Calculated properties

When the (112̄0) C4 Ta3 Ti1 surface (No. 166) (film thickness 4.7 Å) is calculated with HISS, the electronic DOS in a window of about ±0.2 eV centered on the Fermi energy is 0.316 states/eV per atom.
When the (112̄0) C4 Mo1 Ti2 W1 surface (No. 160) (film thickness 6.1 Å) is calculated with r2SCAN+rVV10+SOC, the electronic DOS in a window of about ±0.2 eV centered on the Fermi energy is 0.382 states/eV per atom.
When the (110) Pt1 Ta1 surface (No. 51) (film thickness 9.5 Å) is calculated with HSE06, the electronic DOS in a window of about ±0.2 eV centered on the Fermi energy is 0.713 states/eV per atom.
When the (110) surface of Ir3Zn7 (C2/m) (14.7 Å film) is calculated with r2SCAN+SOC, the electronic DOS in a window of about ±0.2 eV centered on the Fermi energy is 0.314 states/eV per atom.
When the (110) surface of CoNiZn2 (Fm-3m) (4.0 Å film) is calculated with vdW-DF2, the electronic DOS in a window of about ±0.2 eV centered on the Fermi energy is 1.108 states/eV per atom, the spin polarisation in the vicinity of the Fermi level is -66.40 % and the highest spin magnetic moment among all atomic sites is 1.054 μB.
When the (100) Ba2 O1 surface (No. 129) (film thickness 7.6 Å) is calculated with r²SCAN, the electronic DOS in a window of about ±0.2 eV centered on the Fermi energy is 1.031 states/eV per atom.
We ran vdW-DF-cx on the (100) surface of Co2Cu5 (C2/m) (8.2 Å film) and found that its electronic DOS in a window of about ±0.2 eV centered on the Fermi energy is 0.799 states/eV per atom, its spin polarisation in the vicinity of the Fermi level is -57.45 % and its highest spin magnetic moment among all atomic sites is 1.630 μB.
When the (110) Al1 Co2 W1 surface (No. 123) (film thickness 3.8 Å) is calculated with r2SCAN+rVV10, the electronic DOS in a window of about ±0.2 eV centered on the Fermi energy is 0.973 states/eV per atom.
When Ga1 Y1 Zr2 (No. 63) is calculated with HSE06, the electronic DOS in a window of about ±0.2 eV centered on the Fermi energy is 0.888 states/eV per atom.
We ran vdW-DF on the (110) Cu1 Ga1 Hf1 Sc1 surface (No. 216) (film thickness 9.2 Å) and found that its electronic DOS in a window of about ±0.2 eV centered on the Fermi energy is 0.972 states/eV per atom, its spin polarisation in the vicinity of the Fermi level is 1.40 % and its highest spin magnetic moment among all atomic sites is 0.032 μB.
When the (100) In1 Pt3 surface (No. 139) (film thickness 6.1 Å) is calculated with HSE06, the electronic DOS in a window of about ±0.2 eV centered on the Fermi energy is 0.509 states/eV per atom.
When the (112̄0) As1 Ba1 Sb1 surface (No. 156) (film thickness 9.6 Å) is calculated with LDA, the electronic DOS in a window of about ±0.2 eV centered on the Fermi energy is 0.550 states/eV per atom.